Calculations on CuInSnTe4 [I-4] with MACE-MPA-0 (machine-learned potential) yield a second-order elastic constant C44 of 17.74 GPa, a Poisson's ratio from the Hill-averaged bulk and shear moduli of 0.279, a longitudinal wave speed cL in a polycrystal of 2.761 km/s, an aggregate shear-wave velocity VS of 1.529 km/s and a Debye temperature (elastic) of 156.7 K.
With SevenNet-0 (machine-learned potential), we obtain for hexagonal La3CuPbS7 [P6_3] a second-order elastic constant C44 of 20.19 GPa, a Poisson's ratio from the Hill-averaged bulk and shear moduli of 0.328, a longitudinal wave speed cL in a polycrystal of 3.498 km/s, an aggregate shear-wave velocity VS of 1.771 km/s and a Debye temperature (elastic) of 203.9 K.
With PET-MAD-S 1.6 (machine-learned potential), we obtain for kesterite Cu2ZnSiS4 [I-4] a second-order elastic constant C44 of 46.09 GPa, a Poisson's ratio from the Hill-averaged bulk and shear moduli of 0.319, a longitudinal wave speed cL in a polycrystal of 5.539 km/s, an aggregate shear-wave velocity VS of 2.857 km/s and a Debye temperature (elastic) of 363.9 K.
Calculations on BaLi4As2 [R-3m] with PET-OMat-S (machine-learned potential) yield a second-order elastic constant C44 of 23.21 GPa, a Poisson's ratio from the Hill-averaged bulk and shear moduli of 0.172, a longitudinal wave speed cL in a polycrystal of 4.490 km/s, an aggregate shear-wave velocity VS of 2.825 km/s and a Debye temperature (elastic) of 336.0 K.
With PET-OMat-S (machine-learned potential), we obtain for tetragonal Fe7Rh3PdNi3 [P4mm] a second-order elastic constant C44 of 121.0 GPa, a Poisson's ratio from the Hill-averaged bulk and shear moduli of 0.257, a longitudinal wave speed cL in a polycrystal of 5.315 km/s, an aggregate shear-wave velocity VS of 3.039 km/s and a Debye temperature (elastic) of 435.5 K.
Calculations on CrIr4 [I4/m] with MACE-MPA-0 (machine-learned potential) yield a second-order elastic constant C44 of 238.6 GPa, a Poisson's ratio from the Hill-averaged bulk and shear moduli of 0.261, a longitudinal wave speed cL in a polycrystal of 5.735 km/s, an aggregate shear-wave velocity VS of 3.263 km/s and a Debye temperature (elastic) of 447.3 K.
With PET-OMat-S (machine-learned potential), we obtain for tetragonal In4Ga3AlSb8 [P-4m2] a second-order elastic constant C44 of 28.64 GPa, a Poisson's ratio from the Hill-averaged bulk and shear moduli of 0.273, a theoretical Vickers hardness (Hv, empirical model) of 3.228 GPa, a longitudinal wave speed cL in a polycrystal of 3.622 km/s, an aggregate shear-wave velocity VS of 2.025 km/s and a Debye temperature (elastic) of 208.7 K.
Calculations on Cd3Y2O6 [R3m] with MACE-MPA-0 (machine-learned potential) yield a second-order elastic constant C44 of 20.90 GPa, a Poisson's ratio from the Hill-averaged bulk and shear moduli of 0.380, a longitudinal wave speed cL in a polycrystal of 5.035 km/s, an aggregate shear-wave velocity VS of 2.215 km/s and a Debye temperature (elastic) of 292.1 K.